DFT results

| Compound | Symmetry | System | Theory | Computed band gap [eV] |
|---|---|---|---|---|
| O1-NiO2 | P-3m1 | +1% biaxial strain in the (0001) plane, other dimensions held | PBE+D3(BJ) | 0.8 |
| Ta3SnS6 | P63/mcm | -1% biaxial strain in the (11-20) plane | GGA-PBE | 0.0 |